compound	space group	case	functional	remark	net moment [μB per atom]	lab value
VO₂	P6₃mc, hexagonal	-	LDA	-	0.33	-
MnRu2Ga	R-3m	-	vdW-DF2	-	0.00	-
Ni₅Au	P4/mmm, tetragonal	-	r2SCAN	-	0.60	-
Eu₂Ag₂Al	Immm, orthorhombic	-	PBEsol	-	2.81	-
ordered Ni₅Sn₀.₅Si₀.₅	C2/m, monoclinic	-	AM05	-	0.13	-
TiAg3	I4/mmm	-	BEEF-vdW	-	0.24	-
Co3Al	Fm-3m	-	PBEsol	-	0.99	-
Ru₃PtNi₂	P3m1, trigonal	-	AM05	-	0.18	-
tetragonal Fe₂B	I4/mcm, tetragonal	-	PBEsol+SOC	-	1.22	saturation moment per atom = 1.27 μB (extrapolated to 0 K)
ZrTiClF₅	I4mm, tetragonal	-	HSE06	not the ground state	0.25	-
Fe₈Ga₂AlZn	P1̄, triclinic	-	r2SCAN	-	1.62	-
VNiC	P6̄2m, hexagonal	using the TiNiC cell parameters	LDA+SOC	-	0.00	-
PtNi3	R-3m	-	LDA	-	0.54	Ni0.75Pt0.25 (alloy): saturation moment per atom = 0.44 μB
LiReCl₆	C2/m, monoclinic	-	LDA	-	0.25	-
monoclinic wolframite-type CuWO₄	P2/c, monoclinic	-	OFR2	not the ground state	0.17	-
Co₂Ni₃Cu	P4/mmm, tetragonal	-	HSE06	-	0.98	-
MnNi3Ga2	P-3m1	+1.5% biaxial strain in the (0001) plane	LDA (VWN)	-	0.65	-
Fe₄Al₃Si	P4/mmm, tetragonal	-	LDA	-	0.16	-
HfCrSi₂C₄	P3m1, trigonal	using the HfMoSi₂C₄ cell parameters	LDA	-	0.23	-
IrNi₂MgB	P4/mmm, tetragonal	using the IrNi₂InB cell parameters	PBEsol	-	0.00	-
TaMoS3Te	P3m1	+1% biaxial strain in the (0001) plane	r2SCAN+SOC	doubtful: a missing or small moment may come from starting with too little spin, or none	0.01	-
Zr₂FePd	P4/mmm, tetragonal	-	HSE06	-	0.36	-
L12 TiCo₃	Pm3̄m, cubic	-2.4% biaxial strain parallel to (110)	LAK	doubtful	0.70	-
CrCuTe₄	P2/m, monoclinic	-3% biaxial strain parallel to (100)	LDA	-	0.41	-
SnMoO₄	I4₁md, tetragonal	-	BLYP	not the ground state	0.31	-
LiFeCl₆	P1̄, triclinic	-	optPBE-vdW	-	0.00	-
MnSnF₆	Fm3̄m, cubic	-	TPSS	not the ground state	0.62	-
YTiInAl	P4mm	-	PBEsol	not the ground state	0.19	-
Ag₂CrInO₄	C2/m, monoclinic	-	TM	not the ground state	0.00	-
TiIrAg₂	P4/mmm, tetragonal	-	SCAN	-	0.19	-
Hf₃V₂CN₄	P3m1, trigonal	using the Nb₃V₂CN₄ cell parameters	r2SCAN	doubtful	0.26	-
MnNiO2	Cmmm	on the lattice of MgNiO2	r2SCAN	-	1.21	-